Crystal  Space group  Case  experimental value  Method  Result
TaZn7  Fm-3m  +3% uniaxial strain along [111], other dimensions held  -  OFR2  density of states within about 0.2 eV of the Fermi level 0.285 states/eV per atom; uniaxial stress, positive in tension 5.085 GPa
Sc-Au-Ga compound Sc3Au2Ga4  C2/m  -  -  r²SCAN  density of states within about 0.2 eV of the Fermi level 0.470 states/eV per atom
Nb-Mn compound Nb5Mn  P4/mmm  ε_[100] = +1%, uniaxial  -  r²SCAN  density of states within about 0.2 eV of the Fermi level 0.931 states/eV per atom; energy relative to the unstrained cell 0.885 meV/atom; uniaxial stress, positive in tension 1.752 GPa
Ag5Al4  Immm  +2.4% biaxial strain in the (010) plane, other dimensions held  -  PBEsol  density of states within about 0.2 eV of the Fermi level 0.372 states/eV per atom; energy relative to the unstrained cell 11.08 meV/atom; mean in-plane stress, positive in tension 4.299 GPa
PbSiGe2  Amm2  ε_[100] = +0.8%, uniaxial  -  PBEsol  density of states within about 0.2 eV of the Fermi level 0.088 states/eV per atom; energy relative to the unstrained cell 0.345 meV/atom; uniaxial stress, positive in tension 0.644 GPa
strontium rhenium rhodium oxide (Sr2ReRhO6)  R-3  -  -  optB88-vdW  density of states within about 0.2 eV of the Fermi level 0.563 states/eV per atom; spin polarisation near the Fermi level 54.14 %; largest spin moment on one atom 0.903 μB
D03 Fe3Al  -  -  ordered moment 2.14 μB (for Fe, Fe I site)  PBEsol+SOC  density of states within about 0.2 eV of the Fermi level 0.889 states/eV per atom; largest spin moment on one atom 2.305 μB; largest orbital moment on one atom, in size 0.060 μB
Co-Pt-Cu compound Co3Pt3Cu  Cm  -  -  optB88-vdW  density of states within about 0.2 eV of the Fermi level 1.033 states/eV per atom; spin polarisation near the Fermi level -63.76 %; largest spin moment on one atom 1.818 μB